[PET-OMAD-S (machine-learned potential)] ZrSi7C8 [Pm, no. 6]: average volume per atom = 11.0 Å³/atom
[PET-MAD-S 1.6 (machine-learned potential)] Si5C [I-4m2], -2% uniaxial strain along [001]: average volume per atom = 16.3 Å³/atom
[MACE-MPA-0 (machine-learned potential)] SiGe3C4 [P-43m], -1.5% biaxial strain in the (111) plane: average volume per atom = 11.7 Å³/atom
[r2SCAN+rVV10] CsLiTa2O6 [Pmm2, no. 25] (remark: doubtful): average electron effective mass = 0.64 m0